We ran r2SCAN+rVV10 on Cs$_{6}$MgS$_{4}$ (space group P6$_{3}$mc) and found that its bulk elastic modulus is 21 GPa.
We ran r2SCAN+rVV10 on Si2Se (space group P21212) and found that its bulk elastic modulus is 37 GPa.
We ran DFT (r2SCAN) on ZnHfO3 (space group R3c) and found that its bulk elastic modulus is 184 GPa.
We ran DFT (r2SCAN) on V$_{7}$Pd (space group Im$\bar{3}$m) and found that its bulk elastic modulus is 205 GPa.
When NaBiSe$_{2}$ (space group R$\bar{3}$m) is calculated with r2SCAN+rVV10, the bulk elastic modulus is 41 GPa.
We ran r2SCAN+rVV10 on KDyCdTe$_{3}$ (space group Cmcm) and found that its bulk elastic modulus is 24 GPa.
We ran DFT (r2SCAN) on Th$_{3}$Ni$_{3}$Sn$_{4}$ (space group I$\bar{4}$3d) and found that its bulk elastic modulus is 101 GPa.
When ScZr2N3 (space group P-3m1) is calculated with DFT (r2SCAN), the bulk elastic modulus is 246 GPa.
We ran DFT (r2SCAN) on BaCu2As2 (space group I4/mmm) and found that its bulk elastic modulus is 63 GPa.
We ran DFT-PBEsol on Sc$_{3}$CrC$_{3}$ (space group Cmcm) and found that its bulk elastic modulus is 149 GPa.
When HfTi$_{5}$N$_{5}$ (space group C2/m) is calculated with DFT (r2SCAN), the bulk elastic modulus is 248 GPa.
When BaNi$_{2}$F$_{6}$ (space group P$\bar{3}$1m) is calculated with DFT (r2SCAN), the bulk elastic modulus is 72 GPa.